Computed values

We ran DFT (PBEsol) on rocksalt SrO (uniaxial [001] strain of +1.5%) and found that its calculated E_g is 3.17 eV. As measured, unstrained SrO (NaCl type, Fm-3m) has a band gap of 6.0 eV (approximate).